Calculated properties

Q: What does HISS give for oxygen vacancy (V_O) close to the interface between amorphous SiO₂ and amorphous InGaZnO₄ (0.3 Å into the amorphous SiO2 from interface 1, total charge +1, reaction: H in the O vacancy → the vacancy + H on a nearby anion) (remark: one path at one site in one model; not checked against measurements)?
A: The barrier for the forward reaction is 2.06 eV, the reverse reaction barrier is 1.38 eV and the total-energy change from initial to final state is 0.68 eV.

Q: What does RPBE give for a near-interface Si dangling bond with two O and one Si back-bonds at SiO₂ on Si(001) (model 2) (0.9 Å into the amorphous SiO2 from interface 1, total charge 0, reaction: Si-H + H′2 → Si-H′ + HH′) (remark: one path at one site in one model; the same calculation in HSE06 missed its lab check)?
A: The barrier for the forward reaction is 2.28 eV, the reverse reaction barrier is 2.48 eV and the total-energy change from initial to final state is -0.20 eV.